According to a tunnelling model on r2SCAN (VASP, relaxed), silicon contacted by amorphous Ti₀.₅₀Si₀.₅₀ (sample 1) with As in place of Si at site 1 of plane 5 (4 neighboring Si atoms) has a log base 10 of the area-specific contact resistance in Ω cm² of -9.58. According to a tunnelling model on r2SCAN (VASP, relaxed), sample 15 of silicon contacted by amorphous Ti₀.₅₀Si₀.₅₀ with the Si atom at site 4 of plane 2 (adjacent to 1 Ti and 4 Si) replaced by B has a log base 10 of the area-specific contact resistance in Ω cm² of -9.20. At the a tunnelling model on HSE06+SOC level, silicon contacted by amorphous Ti₀.₃₃Si₀.₆₇ (sample 4) with In in place of Si at site 1 of plane 3 (4 neighboring Si atoms) shows a log base 10 of the area-specific contact resistance in Ω cm² of -9.21.